Computed values

## Ga1 Mg1 Sc1 [F-43m]
r²SCAN results
magnetic moment: 0.00 μB/atom